Simulation summary

Task: estimate the r2SCAN result for a Ga atom (bonded to 4 O; 3.09 Å from the defect) at interstitial H (charge -1; as H on metal; nearest metals Zn at 1.6 Å, Zn at 1.8 Å, In at 2.6 Å, Ga at 3.1 Å and Ga at 3.4 Å) in amorphous oxide with a metal composition of In:Ga:Zn = 2:3:1 (remark: not checked against measurements; a learned potential made the glass; usually not the lowest form at this charge; includes a lasting rearrangement of the glass; without the cell's charged background, about 0.2 eV higher per unit of positive charge; with the core hole its sign may differ).
Answer: initial-state Ga 1s binding energy relative to the average for gallium in the defect-free film -0.01 eV and initial-state Ga 1s core-level binding energy shift relative to the same atom in the defect-free structure -0.38 eV